Computed values

Crystal; Space group; Theory; Remark; Energy of mixing from CrRh and CrIr in the P4/mmm structure [meV/atom]
Cr4Ir3Rh; I4/mmm; PET-OMat-S (machine-learned potential); doubtful: the cell and its end members may not have kept one structure; -2.549